[hybrid DFT (HSE06)] baddeleyite-type hafnium oxide, (F(O) + Nb(Hf)) complex, charge -1, spin 1/2, on the O site with 3 Hf at a mean 2.08 Å, about C1 symmetry, nucleus: Hf with 7 O at 2.08 to 2.25 Å, 3.21 Å from the atom with the most spin (remark: this charge is never the stable one): net spin on the atom (in its Voronoi cell) = -0.064 electrons, net p spin on the atom (in its PAW sphere) = -0.001 electrons, net d spin on the atom (in its PAW sphere) = -0.053 electrons
[hybrid DFT (HSE06)] 4H-silicon carbide, F on the C site adjacent to vanadium on the Si site, 4H polytype, charge -1, spin 3/2, on the hexagonal site of Si and the quasi-cubic site of C, about Cs symmetry, nucleus: Si with 3 C at 1.86 to 1.93 Å, 2.77 Å from the atom with the most spin, mean of 2 alike: net spin on the atom (in its Voronoi cell) = 0.137 electrons, net s spin on the atom (in its PAW sphere) = 0.014 electrons, net p spin on the atom (in its PAW sphere) = 0.048 electrons, net d spin on the atom (in its PAW sphere) = 0.006 electrons
[hybrid DFT (HSE06)] HfZrO4 (HZO) in #7, (Ga(Hf) + Ti(Hf)) complex, polar orthorhombic phase, Hf and Zr in alternate (001) planes, charge 0, spin 1/2, about C1 symmetry, nucleus: Zr with 7 O at 2.03 to 2.29 Å, 3.53 Å from the atom with the most spin (remark: a lower, rearranged state exists): net spin on the atom (in its Voronoi cell) = -0.003 electrons, net s spin on the atom (in its PAW sphere) = -0.001 electrons, net d spin on the atom (in its PAW sphere) = -0.003 electrons
[hybrid DFT (HSE06)] cubic yttrium oxide, (Al(Y) + Hf(Y)) complex, charge 0, spin 1/2, on the Y site with 6 O at a mean 2.28 Å and the Y site with 6 O at a mean 2.28 Å, about C1 symmetry, nucleus: Y with 6 O at 2.26 to 2.35 Å, 3.8 Å from the atom with the most spin: net spin on the atom (in its Voronoi cell) = 0.121 electrons, net s spin on the atom (in its PAW sphere) = 0.005 electrons, net p spin on the atom (in its PAW sphere) = 0.019 electrons, net d spin on the atom (in its PAW sphere) = 0.053 electrons, net f spin on the atom (in its PAW sphere) = 0.004 electrons
[PBEsol on HSE06 geometries] beta-silicon nitride, (Hf(Si) + P(Si)) complex, charge 0, spin 1/2, about C1 symmetry, nucleus: P with 4 N at 1.57 to 1.67 Å, part of the defect, 3.07 Å from the atom with the most spin (remark: this charge is never the stable one): net spin on the atom (in its Voronoi cell) = 0.026 electrons
[PBEsol on HSE06 geometries] monoclinic zirconia in #14, (La(Zr) + Va(O)) complex, charge 0, spin 1/2, on the O site with 3 Zr at a mean 2.09 Å, about C1 symmetry, nucleus: Zr with 6 O at 2.03 to 2.28 Å, with the most spin: net spin on the atom (in its Voronoi cell) = 0.241 electrons
[r2SCAN on HSE06 geometries] rutile titanium dioxide in #136, point defect Pt(Ti), charge -1, spin 1/2, about D2h symmetry, nucleus: Pt with 6 O at 2.02 to 2.08 Å, part of the defect and with the most spin: net spin on the atom (in its Voronoi cell) = 0.375 electrons
[PBEsol on HSE06 geometries] argutite (germanium dioxide), point defect Cr(Ge), charge 0, spin 1, about D2h symmetry, nucleus: Cr with 6 O at 1.89 to 1.90 Å, part of the defect and with the most spin: net spin on the atom (in its Voronoi cell) = 1.896 electrons
[hybrid DFT (HSE06)] tetragonal strontium titanate in #140, point defect W(Ti), charge +1, spin 1/2, about C1 symmetry, nucleus: Ti with 6 O at 1.89 to 2.00 Å, 3.92 Å from the atom with the most spin (remark: some of the distortion may be the host's own): net spin on the atom (in its Voronoi cell) = 0.072 electrons, net s spin on the atom (in its PAW sphere) = 0.001 electrons, net p spin on the atom (in its PAW sphere) = 0.001 electrons, net d spin on the atom (in its PAW sphere) = 0.071 electrons
[hybrid DFT (HSE06)] c-silicon, (C(Si) + Te(Si)) complex, charge +1, spin 1/2, about C3v symmetry, nucleus: Si with 4 Si at 2.35 to 2.36 Å, 3.35 Å from the atom with the most spin, mean of 3 alike (remark: sensitive to the k-mesh): net spin on the atom (in its Voronoi cell) = 0.031 electrons, net s spin on the atom (in its PAW sphere) = 0.003 electrons, net p spin on the atom (in its PAW sphere) = 0.011 electrons, net d spin on the atom (in its PAW sphere) = 0.001 electrons
[hybrid DFT (HSE06)] diamond (carbon), point defect Fe(C), charge -1, spin 1/2, about C3v symmetry, nucleus: Fe with 4 C at 1.75 Å, part of the defect and with the most spin: net spin on the atom (in its Voronoi cell) = 0.691 electrons, net s spin on the atom (in its PAW sphere) = 0.006 electrons, net p spin on the atom (in its PAW sphere) = 0.077 electrons, net d spin on the atom (in its PAW sphere) = 0.588 electrons
[DD-PBE0 on HSE06 geometries] wurtzite gallium nitride in #186, (Cd(Ga) + In(Ga)) complex, charge +1, spin 1, about C1 symmetry, nucleus: Ga with 4 N at 1.93 to 1.94 Å, 3.89 Å from the atom with the most spin: net spin on the atom (in its Voronoi cell) = -0.005 electrons